Calculated properties

Within r2SCAN-D4//ωB97X-D3(BJ), gaseous Mn(CO)2 (name: dicarbonylmanganese) (remark: not checked against measurements; a ground state's spin is unsure) is found to have an adiabatic electron affinity of 0.68 eV and an anion vertical detachment energy of 0.72 eV.

gaseous SbH2Ph (name: dihydrido(phenyl)antimony) was studied in PBE0-D3(BJ)//ωB97X-D3(BJ) (remark: not checked against measurements; the ion is at best metastable), where its adiabatic electron affinity equals -0.27 eV and its anion vertical detachment energy equals 0.79 eV.

Within B2GP-PLYP-D3(BJ)//ωB97X-D3(BJ), gaseous Nb(NMe2)3 (name: tris(dimethylamido)niobium) (remark: not checked against measurements; a ground state's spin is unsure) is found to have an adiabatic electron affinity of 0.13 eV and an anion vertical detachment energy of 0.95 eV.

gaseous Rh(EtCp)(C2H4)2 (name: (ethylcyclopentadienyl)bis(ethylene)rhodium) was studied in PBE0-D3(BJ)//ωB97X-D3(BJ) (remark: not checked against measurements; the ion is at best metastable), where its adiabatic electron affinity equals -0.14 eV and its anion vertical detachment energy equals 0.52 eV.